Calculated properties

amorphous InGaZnO4 quenched at 270 K/ps, Zn atom (bonded to 4 O; 3.61 Å from the defect) at an O vacancy holding one H (charge -1; as H on metal; the missing O was bonded to 1 In, 1 Ga and 2 Zn; nearest metals Zn at 1.7 Å, Zn at 1.8 Å, Ga at 1.8 Å, In at 2.6 Å and Zn at 3.3 Å) by r2SCAN (remark: not checked against measurements; a learned potential made the glass; it may ionize in a larger cell; metals trap two of the electrons, and in HSE06 such forms are almost never as stable as charge +1; without the cell's charged background, about 0.2 eV higher per unit of positive charge; with the core hole its sign may differ) => initial-state Zn 1s core-level shift (CLS) from the mean Zn binding energy in the defect-free film -0.12 eV, Zn 1s BE shift (initial state only, same atom, defective minus pristine) 0.10 eV